As measured, Fe2O3 (haematite, R-3c) has a formation enthalpy of -824.2 kJ/mol (298.15 K). When Fe2O3 (space group P1) is calculated with r2SCAN+U, the formation enthalpy is -1.60 eV per atom.